Calculated properties

Compound & Space group & Method & Result \\
\hline
tetragonal Sn$_{12}$YCa$_3$ & P4/mmm & r²SCAN & interband part of Im ε(ω) at a photon energy of 0.5 eV 139; interband part of Im ε(ω) at a photon energy of 0.75 eV 113; interband part of Im ε(ω) at a photon energy of 1 eV 83; interband part of Im ε(ω) at a photon energy of 1.25 eV 50; interband part of Im ε(ω) at a photon energy of 1.5 eV 39; interband part of Im ε(ω) at a photon energy of 2 eV 20 \\
monoclinic AuBiSrSe$_3$ & P2$_1$/m & r2SCAN+rVV10 & Sr 4d contribution to N(E$_F$) in states per eV per Sr atom 0.022; Bi 6s contribution to N(E$_F$) in states per eV per Bi atom 0.001; Bi 6p contribution to N(E$_F$) in states per eV per Bi atom 0.009; Au 5d contribution to N(E$_F$) in states per eV per Au atom 0.12; Se 4p contribution to N(E$_F$) in states per eV per Se atom 0.084 \\
rhombohedral Rh$_3$Na$_3$GeO$_8$ & R$\bar{3}$m & HSE06 & theoretical smallest valence-to-conduction band separation at the same k-point 3.18 eV; theoretical band gap in the presence of spin-orbit coupling 3.18 eV \\
cubic AuPtSc$_2$ & Fm$\bar{3}$m & r²SCAN & unscreened Drude plasma energy 6.17 eV; lowest plasmon energy ħω_pl 11.85 eV; plasmonic quality factor −ε$_1$/ε$_2$ at 633 nm 0.89; total solar absorptance of an opaque surface 37 %; luminous transmittance T$_{lum}$ for a 10 nm thin film 64 %; absorptive part ε$_2$ of the interband dielectric function averaged from 800 to 2500 nm 12 \\
orthorhombic Ge$_5$Te$_4$S & Imm2 & r2SCAN+rVV10 & electron band mass 0.38 mₑ \\
triclinic vanadium fluorophosphate & P$\bar{1}$ & r2SCAN+U & hole eff. mass (12° from [01$\bar{1}$]) 5.7 mₑ; hole effective mass at 20 degrees from the direction perpendicular to the bc plane 9.4 mₑ; hole eff. mass (18° from [1$\bar{1}$$\bar{1}$]) 28 mₑ \\
monoclinic BiPb$_2$LiTe$_4$ & P2/m & r2SCAN+rVV10 & DOS effective mass m$_d$* of the conduction band 0.23 mₑ; N$_C$ (300 K) 2.8e+18 cm^-3; energy separation between the two lowest conduction bands 0.01 eV; hole effective mass m$_h$* 0.50 mₑ; m*$_{DOS}$,h 1.2 mₑ; effective valence band density of states (300 K) 3.2e+19 cm^-3 \\
monoclinic RhMo$_2$Ta$_6$ & C2/m & r²SCAN & ΔH$_f$ -0.29 eV per atom \\